PBEsol run on SnTaSe2 (P-6m2) finished: density of states within about 0.4 eV of the Fermi level = 0.385 states/eV per atom
PET-OMat-S (machine-learned potential) run on MoPd2Au2 (P-3m1) finished: volume = 16.4 Å³/atom
HSE06 run on ReTl2Br6 (C2/m), two-dimensional structure, 1 layer thick (remark: not the ground state) finished: ionization energy = 6.75 eV
PBEsol run on Pb5S4Te (Immm) finished: energy of formation = -0.49 eV/atom
N12-SX run on SnTiHfS6 (R3), two-dimensional structure, 1 layer thick (remark: doubtful) finished: electron affinity = 5.70 eV
PBEsol run on Co3Ti2Ge (P63/mmc) finished: bulk modulus = 213 GPa
r²SCAN run on AlGa5InSb7 (Cm), Sn atom occupying a Sb lattice site (site 4 of 7), 1-in-21 replacement finished: lattice constant a = 7.574 Å, lattice constant b = 4.377 Å, lattice constant c = 25.23 Å, mean distance from the doped site to its 4 nearest neighbours = 2.664 Å, change in volume per atom = -0.128 %
LDA run on Sr2SO5 (C2) (remark: doubtful: it includes the strain energy of another functional's geometry) finished: energy of mixing from SrS3 and SrO3 in the Aea2 structure = -297.1 meV/atom
PBEsol run on AlGa5InAs7 (Cm) finished: calculated widest gap near the Fermi level = 0.403 eV, calculated gap between filled and empty levels = 0.403 eV
PET-MAD-S 1.6 (machine-learned potential) run on cesium tetrabromogallate (Pnma) finished: volume = 38.7 Å³/atom
PBEsol run on (101) PdFe4Hf5 surface (P4/mmm), 12.1 Å thick film finished: work function = 4.03 eV
rev-vdW-DF2+SOC run on Zn2SiO4-V (Imma), Nb substituting for Si, 1 in 4 (remark: doubtful: the moment doesn't fit the electron count, so bands are partly filled on this k-mesh) finished: net spin moment of the cell = 0.777 μB, largest spin moment on one atom = 0.526 μB, largest orbital moment on one atom, in size = 0.046 μB
HSE06 run on CrBaSeO6 (C2) finished: calculated widest gap near the Fermi level = 2.598 eV, calculated gap between filled and empty levels = 2.598 eV, largest spin moment on one atom = 2.026 μB
r²SCAN run on Sn2CoMg6 (P-62m), neutral Sn-on-Mg antisite (13-fold site), 27-site supercell, all Δμ = 0 relative to the elemental phases (remark: doubtful: it includes the strain energy of another functional's geometry) finished: defect formation energy = -0.12 eV
SG4 run on Ti6N2O (P-31m), Bi atom occupying a Ti lattice site, Bi doping level: 5.56% finished: density of states within about 0.4 eV of the Fermi level = 0.662 states/eV per atom
HSE06 run on NiCoTaSi3 (R3m), In atom occupying a Si lattice site (next to 3 Co and 1 Ni), 1-in-12 replacement finished: substitution energy = 2.41 eV
HSE06 run on stannite SnCdAg2Se4, Bi atom occupying a Se lattice site, 1-in-20 replacement (remark: doubtful: the cell isn't fully relaxed) finished: calculated widest gap near the Fermi level = 0.384 eV, calculated gap between filled and empty levels = 0.384 eV, net spin moment of the cell = 1 μB, largest spin moment on one atom = 0.319 μB
PBEsol run on InCu4Ca (F-43m), neutral Ca-on-In antisite, 24-atom supercell finished: density of states within about 0.4 eV of the Fermi level = 0.377 states/eV per atom
r2SCAN+D3(BJ) run on NbSn2PtTe2Se6 (P-1) finished: volume = 26.4 Å³/atom
HSE06 run on (010) PtYbGe surface (Pnma), 8.7 Å thick film finished: work function = 3.88 eV
r²SCAN run on (110) Al2PdMn surface (P4/mmm), 6.0 Å thick film (remark: doubtful: it includes the strain energy of another functional's geometry) finished: surface energy = 1.56 J/m2
LDA run on AlBNP (P3m1), (11-20) surface, 6.3 Å film finished: ionization energy = 5.45 eV
PBEsol+SOC run on M-yttrium tantalate (C2/c), As atom occupying an O lattice site (3-fold site), 1-in-16 replacement finished: net spin moment of the cell = 0.996 μB, largest orbital moment on one atom, in size = 0.002 μB
HSE12 run on Pt9RuMg2 (P4/mmm) finished: density of states within about 0.4 eV of the Fermi level = 0.517 states/eV per atom